Calculated properties

According to r2SCAN, Ga2Li2SeTe3 (space group No. 5) (remark: doubtful) has an effective mass of electrons of 0.50 mₑ. At the r2SCAN level, Hg3Zn2Te5 (space group I-4m2) (remark: doubtful: the gap is so narrow that the bands may be inverted) shows an effective mass of electrons of 0.03 mₑ. According to PBEsol, Ga2O5Zn2 (space group No. 160) has an effective mass of electrons of 0.19 mₑ. According to r2SCAN, Au2GeS4Si (space group No. 42) has an effective mass of electrons of 0.52 mₑ. At the MS2 level, LiS2Y (space group No. 164) shows an effective mass of electrons of 0.61 mₑ. According to r2SCAN, BaCaLaNbO6 (space group No. 8) (remark: doubtful) has an effective mass of electrons of 1.84 mₑ. According to PBEsol, Li2ScBiTe4 (space group P2/m) (remark: doubtful) has an effective mass of electrons of 0.57 mₑ. According to WC, InSTeY (space group No. 160) (remark: doubtful) has an effective mass of electrons of 0.69 mₑ. According to AM05, BaCaH2O2At2 (space group Cm) has an effective mass of electrons of 0.27 mₑ. According to HSE06, AlCu2GaS3Se (space group No. 1) has an effective mass of electrons of 0.21 mₑ. At the PBEsol level, NaCaBi (space group F-43m) shows an effective mass of electrons of 0.12 mₑ. At the MS0 level, RbScGeBr6 (space group P312) (remark: doubtful) shows an effective mass of electrons of 7.84 mₑ. At the PBEsol level, HfO3Zn (space group No. 148) shows an effective mass of electrons of 0.39 mₑ. According to mBEEF, F6MgSn (space group No. 225) has an effective mass of electrons of 0.64 mₑ. According to r2SCAN, Ag2Ba2Br5I (space group No. 8) has an effective mass of electrons of 0.35 mₑ. According to optB86b-vdW, AgAlS2Se2Zn2 (space group No. 42) has an effective mass of electrons of 0.15 mₑ.